First-principles data

When the band of the wag of NH2 bonded to Hf and Si (the higher in wavenumber of 2 such; one mode per cell) at the reacting site after the step N-H* + HfCl4 → N-HfCl3* + HCl on α-cristobalite SiO2(101) at a coverage of 4.9 NH2 nm⁻² (1.6 nm² supercell) is calculated with HSE06-D3(BJ) (remark: not checked against measurements; one of several forms of this termination; the product may have lower forms), the per-cell infrared absorption intensity for light polarized normal to the surface is 36 km/mol.
We ran DFT-PBEsol on the band of the symmetric P-H stretch of PH2 bonded to Si (one mode per cell) at the reacting site after the step PH3(g) → PH2* + H* (at an adatom and the nearest rest atom (bare Si and bare Si)) on clean silicon (111)-2×2 with adatoms (1.5 nm² supercell) (remark: not checked against measurements; the product may have lower forms) and found that its per-cell infrared absorption intensity for light polarized normal to the surface is 3.6 km/mol.
When the band of the rock of CH3 bonded to C (the highest in wavenumber of 4 such; one mode per cell) at the reacting site before the step O-AlMe(OiPr)* + H2O → O-Al(OH)(OiPr)* + CH4 (earlier: AlMe2(OiPr) monomer binds at O-H and loses Me as CH4) on a-InGaZnO4 terminated by OH at an areal density of 6.9 nm⁻² (1.2 nm² supercell) is calculated with r2SCAN+rVV10 (remark: not checked against measurements; one small patch, and a learned potential made the glass), the per-cell infrared absorption intensity for light polarized normal to the surface is 0.1 km/mol.
When the band of the symmetric Hf-N stretch of N bonded to two C and Hf (mixed with the rock of CH3 bonded to N; symmetric N-C stretch of CH3 bonded to N; one mode per cell) at the reacting site after the step O-H* + Hf(NMe2)4 → O-Hf(NMe2)3* + HNMe2 on β-Si3N4(0001) covered with OH (6.0 nm⁻²) and NH (6.0 nm⁻²) (1.5 nm² supercell) is calculated with DFT-PBEsol (remark: not checked against measurements; the product may have lower forms; less sure, as it couples to atoms that were held; rough, from few k-points), the sum of the two in-plane components of the infrared intensity per cell is 16 km/mol.